Simulation summary

thortveitite-type lutetium pyrosilicate (fixed In2Si2O7 cell) was studied in PET-OMAD-S (machine-learned potential), where its lowest zone-center optical phonon frequency (negative if imaginary) equals 82.83 1/cm.

MgSiO3 (Cm) was studied in MACE-MPA-0 (machine-learned potential), where its lowest zone-center optical phonon frequency (negative if imaginary) equals 82.46 1/cm.

Within GGA-PBEsol, NiSi (Pmmn) (+3.6% biaxial strain in the (010) plane) is found to have a lowest zone-center optical phonon frequency (negative if imaginary) of 180.4 1/cm.

Pt2Si (I4/mmm) was studied in CHGNet 0.3.0 (machine-learned potential) (remark: doubtful), where its lowest zone-center optical phonon frequency (negative if imaginary) equals 97.26 1/cm.

Within GFN1-xTB (tight binding), ZrTi3Se8 (P-4m2) is found to have a lowest zone-center optical phonon frequency (negative if imaginary) of -105.9 1/cm.

Li2Pb2Mg2O5 (P-3m1) was studied in GGA-PBE, where its lowest zone-center optical phonon frequency (negative if imaginary) equals 35.89 1/cm.

Within GGA-PBEsol, LiIn3 (Pm-3m) is found to have a lowest zone-center optical phonon frequency (negative if imaginary) of 63.50 1/cm.

In the lab, Al2CO (hexagonal, P63mc) at ambient pressure shows a refractive index of 2.11 (at 589 nm, in the basal plane). Within GGA-PBEsol, hexagonal Al2CO (aluminum monoxycarbide) (P-6m2, no. 187) (3 GPa) is found to have a lowest zone-center optical phonon frequency (negative if imaginary) of 304.3 1/cm, a relative permittivity εr (electronic contribution, averaged over directions) of 5.249 and a directionally averaged long-wavelength refractive index of 2.291.

Ga6P4SbAs (Cm) was studied in MACE-MPA-0+D3(BJ) (machine-learned potential), where its lowest zone-center optical phonon frequency (negative if imaginary) equals 67.83 1/cm.

ZrSSe (C2/m) (+1.5% uniaxial strain along [010]) was studied in PET-OMat-S+D3(BJ) (machine-learned potential), where its lowest zone-center optical phonon frequency (negative if imaginary) equals 66.99 1/cm.

hexagonal ZrMoS4 (P-6m2, no. 187) (-0.8% (0001) biaxial strain) was studied in GFN1-xTB (tight binding) (remark: doubtful: it relaxed to a cell whose proportions differ from the given one's by over 8%), where its lowest zone-center optical phonon frequency (negative if imaginary) equals 23.98 1/cm.

orthorhombic ordered Cd0.375Hg0.375Zn0.25Se (Cmm2, no. 35) (+1.6% (001) biaxial strain) was studied in r²SCAN, where its lowest zone-center optical phonon frequency (negative if imaginary) equals 18.93 1/cm.